monoclinic ordered MgVI₁.₅Br₂.₅ (Cm, #8); vdW-DF-cx (remark: not the ground state; doubtful: it includes the strain energy of another functional's geometry); ΔE_mix vs. P2/m MgVI₄ and P2/m MgVBr₄ 5.183 meV/atom